When the gas-phase reaction BiMe2(NCO) → BiMe2 + NCO is calculated with a collision-limit estimate on ωB97M-V//PBE0-D3(BJ) (remark: not checked against measurements), the log10 of an upper bound on the high-pressure rate constant in s⁻¹ (200 °C) is -15.9, the log10 of an upper bound on the high-pressure rate constant in s⁻¹ (300 °C) is -10.0 and the log10 of an upper bound on the high-pressure rate constant in s⁻¹ (400 °C) is -5.8.
We ran a collision-limit estimate on ωB97M-V//PBE0-D3(BJ) on the gas-phase reaction TaF5(CO) → TaF5 + CO (remark: not checked against measurements; at the collision or kT/h limit) and found that its log10 of an upper bound on the high-pressure rate constant in s⁻¹ (200 °C) is 13.0.
We ran a collision-limit estimate on ωB97M-V//PBE0-D3(BJ) on the gas-phase reaction [CdI2]2 → 2 CdI2 (remark: not checked against measurements) and found that its log10 of an upper bound on the high-pressure rate constant in s⁻¹ (200 °C) is 7.4, its log10 of an upper bound on the high-pressure rate constant in s⁻¹ (300 °C) is 9.0 and its log10 of an upper bound on the high-pressure rate constant in s⁻¹ (400 °C) is 10.2.
When the gas-phase reaction LaCp2(iPr) → LaCp2 + iPr is calculated with a collision-limit estimate on r2SCAN-D4//PBE0-D3(BJ) (remark: not checked against measurements), the log10 of an upper bound on the high-pressure rate constant in s⁻¹ (200 °C) is -3.8, the log10 of an upper bound on the high-pressure rate constant in s⁻¹ (300 °C) is 0.3 and the log10 of an upper bound on the high-pressure rate constant in s⁻¹ (400 °C) is 3.2.
We ran a collision-limit estimate on ωB97M(2)//PBE0-D3(BJ) on the gas-phase reaction AlMe3(CO) → AlMe3 + CO (remark: not checked against measurements; at the collision or kT/h limit) and found that its log10 of an upper bound on the high-pressure rate constant in s⁻¹ (200 °C) is 13.0.
When the gas-phase reaction VI → V + I is calculated with a collision-limit estimate on ωB97M-V//PBE0-D3(BJ) (remark: not checked against measurements; a ground state's spin is unsure), the log10 of an upper bound on the high-pressure rate constant in s⁻¹ (200 °C) is -16.3, the log10 of an upper bound on the high-pressure rate constant in s⁻¹ (300 °C) is -11.0 and the log10 of an upper bound on the high-pressure rate constant in s⁻¹ (400 °C) is -7.2.
When the gas-phase reaction YEtCl2 → YCl2 + Et is calculated with a collision-limit estimate on ωB97M-V//PBE0-D3(BJ) (remark: not checked against measurements), the log10 of an upper bound on the high-pressure rate constant in s⁻¹ (200 °C) is -11.7, the log10 of an upper bound on the high-pressure rate constant in s⁻¹ (300 °C) is -6.4 and the log10 of an upper bound on the high-pressure rate constant in s⁻¹ (400 °C) is -2.6.
When the gas-phase reaction InHCl2 → InHCl + Cl is calculated with a collision-limit estimate on ωB97M-V//PBE0-D3(BJ) (remark: not checked against measurements), the log10 of an upper bound on the high-pressure rate constant in s⁻¹ (200 °C) is -25.9, the log10 of an upper bound on the high-pressure rate constant in s⁻¹ (300 °C) is -18.5 and the log10 of an upper bound on the high-pressure rate constant in s⁻¹ (400 °C) is -13.2.
We ran a collision-limit estimate on ωB97M(2)//PBE0-D3(BJ) on the gas-phase reaction [Cu(OtBu)]2 → 2 Cu(OtBu) (remark: not checked against measurements) and found that its log10 of an upper bound on the high-pressure rate constant in s⁻¹ (200 °C) is -8.2, its log10 of an upper bound on the high-pressure rate constant in s⁻¹ (300 °C) is -3.3 and its log10 of an upper bound on the high-pressure rate constant in s⁻¹ (400 °C) is 0.0.
When the gas-phase reaction Sn(NMe2)(OH)3 → Sn(OH)3 + NMe2 is calculated with a collision-limit estimate on ωB97M(2)//PBE0-D3(BJ) (remark: not checked against measurements), the log10 of an upper bound on the high-pressure rate constant in s⁻¹ (200 °C) is -8.7, the log10 of an upper bound on the high-pressure rate constant in s⁻¹ (300 °C) is -3.8 and the log10 of an upper bound on the high-pressure rate constant in s⁻¹ (400 °C) is -0.4.
We ran a collision-limit estimate on CCSD(T)//PBE0-D3(BJ) on the gas-phase reaction ScCl2(NHtBu) → ScCl2 + NHtBu (remark: not checked against measurements) and found that its log10 of an upper bound on the high-pressure rate constant in s⁻¹ (200 °C) is -26.4, its log10 of an upper bound on the high-pressure rate constant in s⁻¹ (300 °C) is -18.4 and its log10 of an upper bound on the high-pressure rate constant in s⁻¹ (400 °C) is -12.7.
When the gas-phase reaction [RhCl(cod)]2 → 2 RhCl(cod) (cod: 1,5-cyclooctadiene) is calculated with a collision-limit estimate on r2SCAN-D4//PBE0-D3(BJ) (remark: not checked against measurements), the log10 of an upper bound on the high-pressure rate constant in s⁻¹ (200 °C) is -4.6, the log10 of an upper bound on the high-pressure rate constant in s⁻¹ (300 °C) is -0.2 and the log10 of an upper bound on the high-pressure rate constant in s⁻¹ (400 °C) is 2.9.
We ran a collision-limit estimate on r2SCAN-D4//PBE0-D3(BJ) on the gas-phase reaction AsMe2 → AsMe + Me (remark: not checked against measurements) and found that its log10 of an upper bound on the high-pressure rate constant in s⁻¹ (200 °C) is -8.6, its log10 of an upper bound on the high-pressure rate constant in s⁻¹ (300 °C) is -4.1 and its log10 of an upper bound on the high-pressure rate constant in s⁻¹ (400 °C) is -0.9.
When the gas-phase reaction Ag(C5Me5) → Ag + C5Me5 is calculated with a collision-limit estimate on PBE0-D3(BJ) (remark: not checked against measurements), the log10 of an upper bound on the high-pressure rate constant in s⁻¹ (200 °C) is 5.9, the log10 of an upper bound on the high-pressure rate constant in s⁻¹ (300 °C) is 7.9 and the log10 of an upper bound on the high-pressure rate constant in s⁻¹ (400 °C) is 9.2.
When the gas-phase reaction CrO2(NMe2)2 → CrO2(NMe2) + NMe2 is calculated with a collision-limit estimate on ωB97M(2)//PBE0-D3(BJ) (remark: not checked against measurements; far from the other functionals), the log10 of an upper bound on the high-pressure rate constant in s⁻¹ (200 °C) is -11.5, the log10 of an upper bound on the high-pressure rate constant in s⁻¹ (300 °C) is -6.0 and the log10 of an upper bound on the high-pressure rate constant in s⁻¹ (400 °C) is -2.1.
We ran a collision-limit estimate on ωB97M(2)//PBE0-D3(BJ) on the gas-phase reaction AlMe3(NCMe) → AlMe3 + MeCN (NCMe: acetonitrile) (remark: not checked against measurements) and found that its log10 of an upper bound on the high-pressure rate constant in s⁻¹ (200 °C) is 10.0, its log10 of an upper bound on the high-pressure rate constant in s⁻¹ (300 °C) is 11.3 and its log10 of an upper bound on the high-pressure rate constant in s⁻¹ (400 °C) is 12.2.